Relaxed structures from a DFT study of the aqueous cleavage of the In-O bond of InF2(H2O)-OIn(OH)2(H2O) (a cluster model of In2O3) by acid hydrolysis with H3O⁺; 3 further explicit waters, hydrolysis

They can include metastable forms and fragments. Learned potentials proposed many of the starting structures.

The products' complex (2 F, 15 H, 2 In and 9 O atoms, charge +1, singlet), relaxed in B3LYP-D4 in a continuum of water:
28
pbc="F F F"
O 0.764 2.227 0.344
In -1.062 1.844 1.27
O -1.741 2.903 2.888
O 0.052 0.452 2.652
O -2.046 0.236 0.371
In 1.303 -1.713 -0.492
O 1.965 -1.754 -2.666
F 0.593 -1.744 1.471
F 3.062 -2.669 -0.068
O -2.192 3.281 -0.197
O -0.519 -0.845 -1.295
O 2.179 0.276 -0.339
O 0.365 -3.746 -0.888
H 0.647 2.814 -0.419
H -2.364 3.585 2.594
H 0.268 -0.428 2.217
H -0.437 0.244 3.464
H 2.174 -2.643 -3.001
H 1.305 -1.391 -3.282
H -1.95 4.217 -0.092
H 1.569 1.082 -0.051
H -2.034 3.079 -1.135
H -1.037 -1.473 -1.824
H -1.18 -0.405 -0.601
H 2.967 0.301 0.227
H -2.849 0.535 -0.082
H -0.582 -3.791 -0.672
H 0.781 -4.474 -0.394

The reactants' complex (2 F, 15 H, 2 In and 9 O atoms, charge +1, singlet), relaxed in B3LYP-D4 in a continuum of water:
28
pbc="F F F"
O 1.755 1.066 -0.899
In 1.451 0.314 1.159
O 3.071 1.372 1.863
O 2.776 -1.54 0.822
O -0.103 -0.889 0.357
In -1.723 -0.19 -0.898
O 1 -0.615 3.222
F -3.127 -1.37 0.032
F -2.144 1.487 0.329
O -0.071 1.866 1.746
O -3.464 0.464 -2.259
O -1.45 -1.996 -2.316
O -0.406 0.837 -2.178
H 2.073 1.982 -0.928
H 3.105 1.308 2.829
H 2.479 -2.102 0.086
H 3.706 -1.329 0.634
H 1.287 -1.541 3.298
H 0.054 -0.62 3.446
H -0.916 1.784 1.2
H -0.648 -1.922 -2.86
H 0.251 2.774 1.631
H -3.17 0.779 -3.131
H -4.112 -0.238 -2.441
H -1.378 -2.853 -1.863
H -0.398 -1.558 0.994
H 0.873 1.028 -1.461
H -0.771 1.702 -2.416
